DFT results

formula	symmetry	case	method	contrast of the reflectance between polarisations at 215 nm [points]
hexagonal aluminum boride AlB2	P6/mmm	wavelength: 215, thickness: 10	DFT (r2SCAN)	20